{"compound": "vacancy on the P site near the interface of Al2O3 and In-terminated InP (001)", "system": "1.9 Å into the InP from interface 2, the lower cation-terminated (001) face of InP against Al2O3, at a site bonded to 4 In", "method": "HSE06", "remark": "one site in one model; the defect moves or rebonds away from this site; includes a wider rearrangement of the stack; this method missed its lab check", "transition level above valence band of InP (+3/+1) [eV]": 1.04, "transition level below conduction band of InP (+3/+1) [eV]": 0.28, "transition level above valence band of amorphous Al2O3 (+3/+1) [eV]": 2.34, "transition level below conduction band of amorphous Al2O3 (+3/+1) [eV]": 3.10}